Simulation summary

| Crystal | Space group | Case | Functional | Remark | Result |
|---|---|---|---|---|---|
| gaseous MoSF3⁻ | - | triplet, anion of: trifluorosulfidomolybdenum | ωB97X-D3(BJ) | - | max. bond angle F-Mo-S 118 ° |
| clean Ru(0001) surface | - | reaction [C2H5O]* + Ru(PhEt)(Et-chd) → [C2H5O]Ru(PhEt)* + Et-chd (Ru(PhEt)(Et-chd) = (1-ethyl-1,4-cyclohexadiene)(ethylbenzene)ruthenium) at a full inhibitor layer of ethanol (bound by EtOH → C2H5O* + ½ H2; 5.7 per nm²), 1.57 nm² periodic slab model | optB88-vdW//r2SCAN+rVV10 | not checked against measurements | reaction energy to the fully separated products, referenced to the separated reactants 2.50 eV |
| α-quartz SiO2 | P3221 | Al on Si's site next to N on O's site, charge 0, spin 1, about C1 symmetry, nucleus: O with 1 Si at 1.59 Å and 1 Al at 1.70 Å, 2.71 Å from the atom with the most spin | PBEsol on HSE06 geometries | - | ¹⁷O hyperfine coupling (A_xx + A_yy + A_zz)/3 -6.22 MHz; anisotropic part b of the ¹⁷O hyperfine interaction (A∥ = a_iso + 2b) -6.84 MHz; e²qQ/h for ¹⁷O -2.95 MHz; Voronoi atomic spin population ρ 0.089 electrons |
| gas-phase reaction Al(CH3CH(CH2)CH3)2(CH3) → Al(CH3CH(CH2)CH3)(CH3CHCH2)(CH3) + CH3 | - | - | PBE0-D3(BJ) | not checked against measurements | ΔH_r(T = 298 K) 304.2 kJ mol⁻¹; reaction entropy at 298 K and 1 bar 167 J/(mol K) |
| zinc-blende SiGe | F-43m | Sb interstitial (Sb_i), ordered phase of the alloy, lowest-energy point on the hopping path | HSE | a rival form or path lies close; not checked against measurements | Ω_rel for q = -1 with E_F at the valence-band maximum 25.7 Å³; relaxation volume in charge state -1 with the Fermi level at the conduction band minimum 28.5 Å³ |
| TiN(111), with a full layer of O in the places of the next N, and H on one O in three, carrying the product of O-H* + RuCp2 → O-Ru(C5H5)* + CpH | - | reaction Ru(C5H5)* + H2 → RuH(C5H5)* + H* (with that H on an atom that held the fragment), 0.93 nm² cell, gas at 10 Pa | transition-state theory on r2SCAN+rVV10 | not checked against measurements; the product can fall back, so it assumes a further step that takes 1 s | log10 of the net rate per site in s⁻¹ at 150 °C, for this reaction in the absence of competing ones -16.7; log10 of the net rate per site in s⁻¹ at 250 °C, for this reaction in the absence of competing ones -15.6; log10 of the net rate per site in s⁻¹ at 350 °C, for this reaction in the absence of competing ones -14.8; log10 of the net rate per site in s⁻¹ at 450 °C, for this reaction in the absence of competing ones -14.3 |
| In-Ga-Zn oxide (amorphous, 5:1:3 metal atomic ratio) | - | O atom (neighbours Ga at 1.89 Å (which has 5 O), In at 2.11 Å (4 O), In at 2.42 Å (6 O), In at 2.61 Å (6 O); 2.82 Å from the defect) at an O vacancy holding one H (charge -1; as H on metal; the missing O was bonded to 2 In, 1 Ga and 1 Zn; nearest metals In at 1.8 Å, In at 1.9 Å, In at 2.7 Å, In at 3.3 Å and Ga at 3.6 Å) | r²SCAN | such values missed their lab check; a learned potential made the glass; it may ionize in a larger cell; metals trap two of the electrons, and in HSE06 such forms are almost never as stable as charge +1 | ¹⁷O quadrupolar coupling constant C_Q -2.54 MHz; η_Q 0.69 |
| elementary step CH2CH* + * → CH2* + CH* on tetragonal MoSi2(112) with Si termination | - | - | RPBE//rev-vdW-DF2 | the surface itself rearranges | transition-state energy relative to the adsorbed reactant 0.99 eV |
| an isolated pair of neutral He and Pb atoms | - | lowest electronic state found, relative to the separate atoms | scalar-relativistic MP2 | not checked against measurements; lacks spin-orbit coupling, which matters here | pair interaction energy at an interatomic distance of 0.6 Å 169.2 eV; pair interaction energy at an interatomic distance of 0.7 Å 104.3 eV; pair interaction energy at an interatomic distance of 0.8 Å 66.42 eV; pair interaction energy at an interatomic distance of 0.9 Å 42.92 eV; pair interaction energy at an interatomic distance of 1 Å 27.95 eV; pair interaction energy at an interatomic distance of 1.1 Å 18.34 eV |
| the aqueous cleavage of the Ga-P bond of GaCl2(H2O)-PH2 (a cluster model of GaP) by OH⁻ | - | 3 further explicit waters, etchant at 1 mol/L, hydrolysis | ωB97M-V/SMD//B3LYP-D4 | this method missed its lab check; includes the metal's uptake of water; the metal may hold too few waters | electronic energy of the reactant complex relative to the isolated reactants -136.3 kJ mol⁻¹; electronic energy of the transition state relative to the separated reactants (Ga-O forms, Ga-P breaks and H transfer) -22.0 kJ/mol; electronic energy of the exit-channel complex relative to the separated-reactant asymptote -130.0 kJ mol⁻¹ |
| hydroxylated α-Al2O3(0001), with 15.3 bridging OH per nm² | - | surface O atom (bonded to H and 2 Al, and to Al of the adsorbate; donating an H bond to O; 0.1 Å below the adsorbate-free surface's top heavy atom) beside the adsorbed product of the step O-AlMe2* + O3 → O-AlMe(OOOMe)* (earlier: AlMe3 monomer binds at O-H and loses Me as CH4), coverage 0.73 per nm² | r2SCAN ΔSCF on r2SCAN+rVV10 geometries | its lab check passed, but had no case like this; the product may have lower forms | O 1s XPS binding energy referred to the vacuum level of the surface before adsorption and calibrated to a single measured peak 535.90 eV; ΔE_B(O 1s) relative to the substrate line 1.66 eV; initial-state O 1s chemical shift referenced to the substrate signal 1.03 eV; core-hole screening contribution to the O 1s BE shift relative to the substrate signal 0.63 eV |
| the reaction Co(CO)4(g) → Co(s) + 4 CO(g) | - | - | RPBE//rev-vdW-DF2 | this method missed its lab check, putting depositions too far uphill | reaction energy from total electronic energies 2.20 eV; ΔG at 200 °C with each gas at 1 bar 0.11 eV; ΔG at 300 °C with each gas at 1 bar -0.28 eV; ΔG at 400 °C with each gas at 1 bar -0.67 eV |